crystal & space group & theory & atomic volume [A^3/atom] \\
\hline
Ca3Al2TiSi3O13F2 & P-1 & HSE06 & 11.1 \\